{"compound": "Au₃Ni₈Sc", "space_group": "R3m, rhombohedral", "system": "neutral Ni vacancy (VNi) (site 2 of 4), 36-atom host supercell", "method": "hybrid DFT (HSE06)", "N(E) within ~0.4 eV of E_F [states/eV per atom]": 0.589}
{"compound": "Ni₃Pt₅Si₄", "space_group": "I4̄2m, tetragonal", "method": "HSEsol", "calculated energy band gap [eV]": 0.00}